Computed values

Formula, Symmetry, Theory, Remark, Result
InSH, Pm, SCAN+rVV10, -, calculated bandgap 2.01 eV
Sr3HfTiMnO9, P3m1, DFT (r2SCAN), doubtful, effective mass of electrons 0.76 m_e
MgCd3Zn2O6, Cm, TPSSh, -, calculated bandgap 1.20 eV
TiRuO3, R3c, DFT (PBEsol), -, effective mass of electrons 0.88 m_e